Computed values

## pristine molybdenum (110) substrate, surface Mo atom (bonded to 10 Mo, and to C and S of the adsorbate; 0.1 Å above the adsorbate-free surface's top heavy atom) beside reacted COS (split into CO (on Mo) and S (on Mo)), at a coverage of 0.89/nm²
r²SCAN ΔSCF on r²SCAN+rVV10 geometries results
remark: its lab check passed, but had no case like this; other products may be lower
E<sub>B</sub>(Mo 3d5/2) (E<sub>F</sub> = 0, calibrated to one experimental line): 227.89 eV
Mo 3d5/2 core-level shift with respect to the substrate line: 0.00 eV
Mo 3d5/2 core-level shift excluding final-state screening, relative to the same line of the substrate: 0.18 eV
Mo 3d5/2 core-level shift from the substrate line (final-state part only): -0.18 eV